First-principles data

Hf$_{4}$GeSi (1 0 1) (P4/mcc), 10.2 Å film / LDA / work function Φ 3.8 eV
AgSnCl$_{3}$ (silver tin chloride) (R-3) / r2SCAN / theoretical direct band gap 3.196 eV